r2SCAN+D3(BJ) gives the (001) surface of LiBaGaP2 (space group C2/m) (8.3 Å film) a VBM depth below vacuum of 3.14 eV.
r²SCAN predicts that neutral $\mathrm{V_{Te}}$ (site 2 of 2) in La$_8$SbP$_3$Te$_4$ (space group R$\bar{3}$m, #166) (32 atoms per supercell) has a near-Fermi-level density of states (DOS, window half-width ≈ 0.4 eV) of 0.517 states/eV per atom.
r²SCAN predicts that a neutral Ag-on-Hf antisite (site 1 of 2) in Hf3Pd12Ag (space group P4/mmm) (32-atom cell, from the pure elements) has a defect formation enthalpy ΔH$_f$ of 3.66 eV.
PBEsol predicts that $\mathrm{Ru_{Y}}$ in Y$_2$BiO$_2$ (space group I4/mmm, #139) (1 of 10 replaced) has a near-Fermi-level density of states (DOS, window half-width ≈ 0.4 eV) of 0.281 states/eV per atom, an electron spin polarization in an energy window around E$_F$ of -38.96 %, a M$_{tot}$ per cell of 2.396 Bohr magnetons and a highest spin magnetic moment among all atomic sites of 1.446 Bohr magnetons.
SOGGA predicts that the (101) facet of Fe$_2$PtAl$_3$ (space group P4/mmm, #123) (film thickness 11.0 Å) has a total magnetic moment per atom of 0.25 μB/atom.
HSE06 predicts that the (10$\bar{1}$1) facet of copper germanide (Cu$_3$Ge) (space group P6$_3$/mmc, #194) (film thickness 12.2 Å) (remark: doubtful: it includes the strain energy of another functional's geometry) has a surface formation energy of 1.26 J m-2.
PBEsol predicts that Zr substituting for Ti in TiNbGaAl (space group Pmmm) (1 in 8) has an energy of substitution of 0.23 eV.
r²SCAN predicts that a slab model of the (10$\bar{1}$0) surface of Be$_2$Re (thickness ≈ 11 Å, Ga substituted for the outermost Be) has a work function of 4.49 eV.
PBEsol predicts that La$_3$Pt$_2$NiIn$_3$ (space group P$\bar{6}$2m, #189) has a mean atomic volume of 22.6 Å^3/atom.
HSE06 gives a neutral Te vacancy (site 1 of 8) in Cd7ZnTe8 (space group P3m1) (48-atom cell) an average outward displacement of the defect's nearest neighbors of -0.501 angstrom and a largest atomic shift in the host crystal of 0.986 angstrom.
HSE06 predicts that the (101) facet of RhCu$_4$Al$_5$ (space group P4/m, #83) (film thickness 10.9 Å) has a calculated energy gap of 0.00 eV.
LDA predicts that the (001) facet of ZrNiSi$_2$ (space group Cmcm, #63) (film thickness 9.6 Å) has a work function of 4.69 eV.